Simulation summary

- Al3ZnZr2 (space group R-3m, rhombohedral): DFT-LDA (remark: doubtful: it includes the strain energy of another functional's geometry) formation energy -0.54 eV per atom
- MgZr2Zn (space group P4/mmm): HSE formation energy -0.05 eV per atom
- Al4InAs4Sb (space group R3m, rhombohedral): GGA-PBEsol formation energy -0.30 eV per atom
- Nb6C3N (space group R3): r²SCAN formation energy -0.79 eV per atom
- Al3NiIr2Ti3 (space group P-62m, hexagonal): MACE-MPA-0 (machine-learned potential) formation energy -0.80 eV per atom
- TiCoCuAl (space group Pmmm): GGA-PBEsol formation energy -0.34 eV per atom
- Sc2O3 (scandium oxide) (space group R-3, rhombohedral): GGA-PBEsol formation energy -3.56 eV per atom [experiment: Sc2O3 (C-type (bcc), Ia-3): formation enthalpy = -1909 kJ/mol, or -3.957 eV/atom (298.15 K)]
- Ru4Ca2Ge2AsP (space group Amm2, orthorhombic): PET-MAD-S 1.6 (machine-learned potential) formation energy -0.74 eV per atom
- Al3GaP3As (space group Amm2, orthorhombic): r²SCAN+SOC formation energy -0.66 eV per atom
- TiHf2GeC4 (space group P3m1, trigonal): optB88-vdW formation energy -0.20 eV per atom
- Co2Fe3Zr (space group Imm2, orthorhombic): r²SCAN-L formation energy -0.16 eV per atom
- Cu5Mn (space group Cmmm, orthorhombic): r²SCAN+rVV10 formation energy -0.01 eV per atom
- Ga2Cd2Sr (space group I4/mmm, tetragonal): DFT-LDA formation energy -0.43 eV per atom
- chalcopyrite zinc silicon phosphide: DFT-LDA (remark: doubtful: it includes the strain energy of another functional's geometry) formation energy -0.32 eV per atom [experiment: formation enthalpy = -123.9 kJ/mol, or -0.321 eV/atom]
- ordered ScTe0.5Se1.5 (space group P-4m2, tetragonal): SevenNet-0 (machine-learned potential) formation energy -1.21 eV per atom
- CuPt6Sb (space group Fm-3m, cubic): r²SCAN formation energy -0.16 eV per atom
- CdSnAsSb (space group I212121): vdW-DF-cx (remark: doubtful: it includes the strain energy of another functional's geometry) formation energy 0.00 eV per atom
- InPd2Au (space group I4/mmm, tetragonal): HSE (remark: doubtful: it includes the strain energy of another functional's geometry) formation energy -0.58 eV per atom
- CuKS (space group P6_3/mmc, hexagonal): GGA-PBEsol formation energy -0.72 eV per atom
- Al3Co4Ge (space group P4/mmm, tetragonal): DFT-LDA (remark: doubtful) formation energy -0.56 eV per atom
- Al2RbKO4 (space group I-4, tetragonal): r²SCAN formation energy -2.79 eV per atom
- GaZn2Zr (space group P4/mmm, tetragonal): GGA-PBEsol formation energy -0.46 eV per atom
- SnSr2O3Se (space group Ama2, orthorhombic): MACE-MPA-0 (machine-learned potential) formation energy -2.14 eV per atom
- InNi6Sb (space group P-6m2, hexagonal): vdW-DF2 formation energy 0.01 eV per atom